Computed values

In4PAs3 [I-42m] / GFN1-xTB (tight binding) / average volume per atom 27.7 Å³ per atom
Al2SbI [P-6m2] / rev-vdW-DF2 / theoretical density 3.780 g/cm^3 / nearest-neighbor distance averaged over all atoms 2.813 Å / unit-cell edge length a 3.946 Å / length of lattice vector c 19.72 Å / average Al-site bond length (first coordination sphere) 2.808 Å